First-principles data

SevenNet-0 (machine-learned potential) run on AlYF6 [Fm-3m, no. 225] finished: isotropic shear modulus μ (Hill approximation) = 42.18 GPa, Young's modulus E in the Hill approximation = 110.0 GPa, elastic tensor component C11 = 231.7 GPa, elastic tensor component C12 = 24.87 GPa, elastic tensor component C44 = 20.77 GPa, VRH Poisson's ratio = 0.304
rev-vdW-DF2 run on H6S2IBr [R3m, no. 160] finished: isotropic shear modulus μ (Hill approximation) = 7.57 GPa, Young's modulus E in the Hill approximation = 19.20 GPa, elastic tensor component C11 = 35.13 GPa, elastic tensor component C12 = 11.99 GPa, elastic tensor component C13 = 11.02 GPa, elastic tensor component C33 = 10.99 GPa
PET-MAD-S 1.6+D3(BJ) (machine-learned potential) run on HfPtS2Se2 [Cm] (remark: doubtful: the cells may differ in a second way, such as a distortion that only some of them made, so their differences needn't come from the stated change) finished: isotropic shear modulus μ (Hill approximation) = 19.27 GPa, Young's modulus E in the Hill approximation = 49.41 GPa
PET-OMat-S (machine-learned potential) run on CoIrGeSi [Pmn21, no. 31] (remark: doubtful: it relaxed to a cell whose proportions differ from the given one's by over 8%) finished: isotropic shear modulus μ (Hill approximation) = 66.50 GPa, Young's modulus E in the Hill approximation = 176.8 GPa, VRH Poisson's ratio = 0.329, polycrystalline longitudinal elastic wave velocity v_l = 5.020 km s⁻¹, polycrystalline transverse sound velocity = 2.533 km s⁻¹, Debye temperature (elastic) = 350.0 K
DFT (PBEsol) run on TaScN2O [Fmm2, no. 42] finished: isotropic shear modulus μ (Hill approximation) = 48.92 GPa, Young's modulus E in the Hill approximation = 129.4 GPa, VRH Poisson's ratio = 0.323, polycrystalline longitudinal elastic wave velocity v_l = 5.085 km s⁻¹, polycrystalline transverse sound velocity = 2.602 km s⁻¹
MACE-MPA-0+D3(BJ) (machine-learned potential) run on ScAcTeO6 [P312, no. 149] finished: isotropic shear modulus μ (Hill approximation) = 52.44 GPa, Young's modulus E in the Hill approximation = 137.9 GPa, elastic tensor component C11 = 225.3 GPa, elastic tensor component C12 = 107.5 GPa, elastic tensor component C13 = 81.22 GPa, elastic tensor component C33 = 155.6 GPa
PET-MAD-S 1.6 (machine-learned potential) run on Zn5S2Te3 [Imm2, no. 44] finished: isotropic shear modulus μ (Hill approximation) = 27.71 GPa, Young's modulus E in the Hill approximation = 71.20 GPa, maximum zone-centre phonon frequency ω_max of the modelled cell = 299.6 cm-1, VRH Poisson's ratio = 0.285, polycrystalline longitudinal elastic wave velocity v_l = 4.202 km s⁻¹, polycrystalline transverse sound velocity = 2.306 km s⁻¹
PET-MAD-S 1.6+D3(BJ) (machine-learned potential) run on PtCa2Se [R-3m, no. 166] finished: isotropic shear modulus μ (Hill approximation) = 27.97 GPa, Young's modulus E in the Hill approximation = 70.69 GPa, elastic tensor component C11 = 84.74 GPa, elastic tensor component C12 = 26.03 GPa, elastic tensor component C13 = 36.83 GPa, elastic tensor component C33 = 79.94 GPa
rigid-ion Morse (force field) run on Sn3SiO8 [P3, no. 143] finished: isotropic shear modulus μ (Hill approximation) = 7.44 GPa, Young's modulus E in the Hill approximation = 21.27 GPa, maximum zone-centre phonon frequency ω_max of the modelled cell = 992.1 cm-1, VRH Poisson's ratio = 0.429
PET-OMat-S (machine-learned potential) run on Si6GeCSn4 [C2, no. 5] finished: isotropic shear modulus μ (Hill approximation) = 38.85 GPa, Young's modulus E in the Hill approximation = 98.08 GPa, maximum zone-centre phonon frequency ω_max of the modelled cell = 578.5 cm-1, excess enthalpy over a mechanical mixture of Imm2 Si3GeSn2 and Imm2 Si3CSn2 = -29.48 meV/atom, VRH Poisson's ratio = 0.262, polycrystalline longitudinal elastic wave velocity v_l = 5.267 km s⁻¹
PET-MAD-S 1.6+D3(BJ) (machine-learned potential) run on In2AsPSe8 [P1, no. 1] finished: isotropic shear modulus μ (Hill approximation) = 6.94 GPa, Young's modulus E in the Hill approximation = 18.36 GPa, VRH Poisson's ratio = 0.322
GFN1-xTB (tight binding) run on SnGe8Si3 [Pmm2, no. 25] finished: isotropic shear modulus μ (Hill approximation) = 32.39 GPa, Young's modulus E in the Hill approximation = 84.51 GPa, VRH Poisson's ratio = 0.305, H_V (empirical estimate) = 4.890 GPa, polycrystalline longitudinal elastic wave velocity v_l = 5.076 km s⁻¹, polycrystalline transverse sound velocity = 2.690 km s⁻¹
r2SCAN meta-GGA run on AgCdI3 [C2/m] finished: isotropic shear modulus μ (Hill approximation) = 5.20 GPa, Young's modulus E in the Hill approximation = 13.94 GPa, maximum zone-centre phonon frequency ω_max of the modelled cell = 144.5 cm-1, VRH Poisson's ratio = 0.340, polycrystalline longitudinal elastic wave velocity v_l = 1.985 km s⁻¹, polycrystalline transverse sound velocity = 0.978 km s⁻¹
DFT (PBEsol) run on ZrSnS3Se [C2/m] finished: isotropic shear modulus μ (Hill approximation) = 21.75 GPa, Young's modulus E in the Hill approximation = 54.52 GPa, VRH Poisson's ratio = 0.253, polycrystalline longitudinal elastic wave velocity v_l = 3.828 km s⁻¹, polycrystalline transverse sound velocity = 2.201 km s⁻¹, Debye temperature (elastic) = 253.2 K
MACE-MPA-0 (machine-learned potential) run on BiLiRb2 [Cmcm, no. 63] finished: isotropic shear modulus μ (Hill approximation) = 7.40 GPa, Young's modulus E in the Hill approximation = 18.47 GPa, VRH Poisson's ratio = 0.248, polycrystalline longitudinal elastic wave velocity v_l = 2.401 km s⁻¹, polycrystalline transverse sound velocity = 1.389 km s⁻¹, Debye temperature (elastic) = 132.2 K
PET-OMAD-S (machine-learned potential) run on TaVNbRu [Imma] finished: isotropic shear modulus μ (Hill approximation) = 79.72 GPa, Young's modulus E in the Hill approximation = 212.0 GPa, maximum zone-centre phonon frequency ω_max of the modelled cell = 271.4 cm-1, excess enthalpy over a mechanical mixture of P4/mmm Ta2NbRu and P4/mmm V2NbRu = 45.14 meV/atom, VRH Poisson's ratio = 0.330, polycrystalline longitudinal elastic wave velocity v_l = 5.210 km s⁻¹
DFT (PBEsol) run on CdNaCs2F6 [Fm-3m, no. 225] finished: isotropic shear modulus μ (Hill approximation) = 17.97 GPa, Young's modulus E in the Hill approximation = 46.37 GPa, VRH Poisson's ratio = 0.290, polycrystalline longitudinal elastic wave velocity v_l = 3.541 km s⁻¹, polycrystalline transverse sound velocity = 1.924 km s⁻¹, Debye temperature (elastic) = 245.6 K
DFT (PBEsol) run on GaAl3Fe2 [C2, no. 5] finished: isotropic shear modulus μ (Hill approximation) = 90.00 GPa, Young's modulus E in the Hill approximation = 226.8 GPa, maximum zone-centre phonon frequency ω_max of the modelled cell = 484.9 cm-1, excess enthalpy over a mechanical mixture of Fddd FeAl2 and Fddd FeGa2 = -9.081 meV/atom, VRH Poisson's ratio = 0.260, polycrystalline longitudinal elastic wave velocity v_l = 6.928 km s⁻¹
rVV10 run on AlGaTe2 [P-6m2, no. 187] finished: isotropic shear modulus μ (Hill approximation) = 14.85 GPa, Young's modulus E in the Hill approximation = 37.40 GPa, elastic tensor component C11 = 66.62 GPa, elastic tensor component C12 = 19.62 GPa, elastic tensor component C13 = 11.38 GPa
MACE-MPA-0+D3(BJ) (machine-learned potential) run on ScCuSe2 [P-3m1] finished: isotropic shear modulus μ (Hill approximation) = 21.56 GPa, Young's modulus E in the Hill approximation = 59.60 GPa, elastic tensor component C11 = 126.8 GPa, elastic tensor component C12 = 61.48 GPa, elastic tensor component C13 = 57.07 GPa, elastic tensor component C33 = 159.1 GPa
PET-OMat-S (machine-learned potential) run on Co4As4SeS3 [R3, no. 146] finished: isotropic shear modulus μ (Hill approximation) = 91.98 GPa, Young's modulus E in the Hill approximation = 223.5 GPa, elastic tensor component C11 = 251.7 GPa, elastic tensor component C12 = 69.42 GPa, elastic tensor component C13 = 76.83 GPa, elastic tensor component C33 = 227.8 GPa
DFT (PBEsol) run on FeHfBa2O6 [Fm-3m, no. 225] (remark: doubtful) finished: isotropic shear modulus μ (Hill approximation) = 109.0 GPa, Young's modulus E in the Hill approximation = 271.6 GPa, elastic tensor component C11 = 326.6 GPa, elastic tensor component C12 = 103.8 GPa, elastic tensor component C44 = 107.4 GPa, VRH Poisson's ratio = 0.246
PET-OMAD-S (machine-learned potential) run on BiCaPb2Br2Cl [P4/mmm, no. 123] finished: isotropic shear modulus μ (Hill approximation) = 11.55 GPa, Young's modulus E in the Hill approximation = 30.95 GPa, elastic tensor component C11 = 67.12 GPa, elastic tensor component C12 = 22.28 GPa, elastic tensor component C13 = 11.18 GPa, elastic tensor component C33 = 67.13 GPa
MACE-MPA-0 (machine-learned potential) run on GaCr2C [R3m, no. 160] finished: isotropic shear modulus μ (Hill approximation) = 78.25 GPa, Young's modulus E in the Hill approximation = 204.4 GPa, elastic tensor component C11 = 309.6 GPa, elastic tensor component C12 = 102.8 GPa, elastic tensor component C13 = 116.4 GPa, elastic tensor component C33 = 291.1 GPa